At the PBEsol level, cubic Na2S shows a cell length a of 6.491 Å, a density of 1.896 g/cc, a nearest-neighbor distance averaged over all atoms of 2.811 Å and a mean interatomic distance between sulfur and its 8 nearest neighbouring atoms of 2.811 Å. In the lab, Na2S (Fm-3m) shows a = 6.526 Å (antifluorite) and a density of 1.856 g/cm³ (C1).
At the PBEsol level, LiH [Fm-3m] shows a cell length a of 3.974 Å, a density of 0.841 g/cc, a nearest-neighbor distance averaged over all atoms of 1.987 Å and a mean interatomic distance between hydrogen and its 6 nearest neighbouring atoms of 1.987 Å. As measured, it has a = 4.08 Å (NaCl type, 298 K) and a density of 0.78 g/cm³ (relative density).
According to r2SCAN, Sc2PdAg [P4/mmm] has a cell length a of 3.350 Å, a cell parameter along the c axis of 6.736 Å, a density of 6.682 g/cc and a nearest-neighbor distance averaged over all atoms of 2.882 Å.
According to r2SCAN, SrPtGa3 [#107] (under 5 GPa) has a cell length a of 4.258 Å, a cell parameter along the c axis of 10.63 Å, a nearest-neighbor distance averaged over all atoms of 2.634 Å and an average distance from the Ga site to the atoms in its nearest-neighbour shell of 2.570 Å.